Computed values

| Crystal | Space group | Method | Remark | Result |
|---|---|---|---|---|
| ZnInGaSe2STe | P1 | r2SCAN meta-GGA | - | directionally averaged hole effective mass (harmonic mean) 0.362 m_e; ω_max(Γ) of the simulation cell 320.6 cm-1; excess enthalpy over a mechanical mixture of P1 ZnInGaSe3Te and P1 ZnInGaS3Te 1.871 meV/atom |
| TlAlPAs | R3m | SCAN+rVV10 | - | directionally averaged hole effective mass (harmonic mean) 0.093 m_e |
| CaMgAsBr | P4/nmm | DFT-LDA | - | directionally averaged hole effective mass (harmonic mean) 0.916 m_e |
| ZnC4H4Se2S2 | C2 | r2SCAN meta-GGA | doubtful | directionally averaged hole effective mass (harmonic mean) 3.757 m_e |